First-principles data

| compound | theory | remark | result |
|---|---|---|---|
| MgSiN2(100) on top of ZnO(10-10) | r2SCAN+rVV10 | - | ideal work of separation (W_sep) 3.36 J m-2; smallest cross-interface atomic separation 1.72 Å; interfacial dipole shift -0.0529 eV |
| SiSe2(010) on top of Ca4P2O(101) | r2SCAN+rVV10 | - | ideal work of separation (W_sep) 0.422 J m-2; smallest cross-interface atomic separation 3.06 Å; interfacial dipole shift 0.786 eV |
| PtAl(100) on top of SrS(100) | r2SCAN+rVV10 | this method failed a lab check: work of separation | ideal work of separation (W_sep) 0.857 J m-2 |
| TiN(100) on top of YGe(001) | r2SCAN+rVV10 | - | ideal work of separation (W_sep) 1.13 J m-2; smallest cross-interface atomic separation 2.42 Å; Φ(film) − Φ(substrate) -0.405 eV |
| OsAl2(001) on top of Cu2CdSnTe4(001) | r2SCAN+rVV10 | - | ideal work of separation (W_sep) 1.53 J m-2; smallest cross-interface atomic separation 2.46 Å; interfacial dipole shift -1.18 eV |
| NaBr(110) on top of Si2CN4(100) | r2SCAN+rVV10 | - | ideal work of separation (W_sep) 0.508 J m-2; smallest cross-interface atomic separation 2.32 Å; interfacial dipole shift -0.870 eV |
| GaP(100) on top of Bi2MoO6(100) | r2SCAN+rVV10 | - | ideal work of separation (W_sep) 1.06 J m-2; smallest cross-interface atomic separation 1.88 Å; interfacial dipole shift -0.154 eV |
| Fm-3m LiF(100) on R3m InGaZnO4(11-20) | r2SCAN+rVV10 | - | ideal work of separation (W_sep) 0.564 J m-2; smallest cross-interface atomic separation 2.05 Å; interfacial dipole shift -0.697 eV |
| ZnTe(110) on top of AuBr(001) | r2SCAN+rVV10 | - | ideal work of separation (W_sep) 0.190 J m-2; smallest cross-interface atomic separation 3.53 Å; interfacial dipole shift 0.156 eV |
| Cmce LaOS(110) on R-3m LiRhO2(10-14) | r2SCAN+rVV10 | - | ideal work of separation (W_sep) 1.33 J m-2; smallest cross-interface atomic separation 2.22 Å; interfacial dipole shift -0.683 eV |
| MgBr2(0001) on top of GaP(110), fit 3 | r2SCAN+rVV10 | - | ideal work of separation (W_sep) 0.168 J m-2; smallest cross-interface atomic separation 3.57 Å; interfacial dipole shift -0.123 eV |
| Fm-3m Pt(111) on Fm-3m HfO2(111) | r2SCAN+rVV10 | this method failed a lab check: work of separation | ideal work of separation (W_sep) 1.25 J m-2 |
| BeO(0001)A on top of Ba3P2O8(0001) | r2SCAN+rVV10 | - | ideal work of separation (W_sep) 1.90 J m-2; smallest cross-interface atomic separation 1.89 Å; interfacial dipole shift 3.50 eV |
| NaBr(110) on top of Sc2Te3(001) | r2SCAN+rVV10 | - | ideal work of separation (W_sep) 0.787 J m-2; smallest cross-interface atomic separation 2.83 Å; interfacial dipole shift -1.34 eV |
| CaWO4(112)/Fe(110) interface | r2SCAN+rVV10 | this method failed a lab check: a work of adhesion's change between two substrates | separation work 1.16 J m-2; W_adh (upper limit 2 × metal surface energy) 1.16 J m-2; contact angle 126 deg |
| Fe(110) on top of CuAlSe2(110) | r2SCAN+rVV10 | this method failed a lab check: work of separation | ideal work of separation (W_sep) 2.09 J m-2 |